With r2SCAN shifted to the HSE06 gap, we obtain for PbCu2O2 (C2/c, no. 15) an index of refraction at 589 nm for light polarized 29° from the c-axis of 2.88, an index of refraction at 13° to the a-axis for a wavelength of 589 nm of 3.00 and an index of refraction along b at a wavelength of 589 nm of 3.08.
Calculations on LiBiCoF6 (P-31c, no. 163) with r2SCAN+U shifted to the HSE06 gap yield an index of refraction at 589 nm for light polarized perpendicular to the c-axis of 1.65 and a refractive index at 589 nm for light polarized along c of 1.66.
Calculations on C6H6AgNO2 (P21/c, no. 14) with r2SCAN+rVV10 shifted to the HSE06 gap yield an index of refraction at 29° to the a-axis for a wavelength of 589 nm of 1.61, an index of refraction at 589 nm for light polarized 23° from the c-axis of 1.95 and an index of refraction along b at a wavelength of 589 nm of 2.01.
With r2SCAN+rVV10 shifted to the HSE06 gap, we obtain for In2HfI4Br2 (C2/m, no. 12) an index of refraction at 589 nm for light polarized 62° from the c-axis of 2.50, an index of refraction along b at a wavelength of 589 nm of 2.54 and an index of refraction at 24° to the a-axis for a wavelength of 589 nm of 2.65.
Calculations on Cs2TaBr2Cl4 (I4/mmm, no. 139) with r2SCAN+rVV10 shifted to the HSE06 gap yield an index of refraction at 589 nm for light polarized perpendicular to the c-axis of 1.78 and a refractive index at 589 nm for light polarized along c of 1.73.
Calculations on AgTeO2(NO3) (Pbcn) with r2SCAN shifted to the HSE06 gap yield an a-axis refractive index at 589 nm of 2.07, an index of refraction along b at a wavelength of 589 nm of 2.04 and a refractive index at 589 nm for light polarized along c of 2.08.
Calculations on AuBr2 (P-1, no. 2) with r2SCAN+rVV10 shifted to the HSE06 gap yield a 589 nm refractive index along an indicatrix axis inclined at 46° to b of 1.36, an index of refraction at 21° to the a-axis for a wavelength of 589 nm of 2.51 and an index of refraction at 589 nm for light polarized 27° from the c-axis of 3.10.
With r2SCAN shifted to the HSE06 gap, we obtain for Rb2BaH4 (I-42d, no. 122) an index of refraction at 589 nm for light polarized perpendicular to the c-axis of 1.83 and a refractive index at 589 nm for light polarized along c of 1.85.